compound	symmetry	functional	result
Ac2HfP2N6	#166	r2SCAN	r²SCAN bandgap excluding SOC 2.20 eV
Ti3NbC2	R-3m	r2SCAN	N_3d(E_F) of Ti in states/(eV·Ti atom) 1.05; N_4d(E_F) of Nb in states/(eV·Nb atom) 0.75; N_2p(E_F) of C in states/(eV·C atom) 0.091